Within r2SCAN+rVV10, sodium thallium neptunium telluride (NaTl3Np2Te6) (C2/m) is found to have an E(VB) − E(VB−1) in the spin channel of the valence-band maximum of 0.08 eV.

Ba2Mn(OH)6 (P2_1/c) was studied in r2SCAN+U, where its E(VB) − E(VB−1) in the spin channel of the valence-band maximum equals 0.61 eV.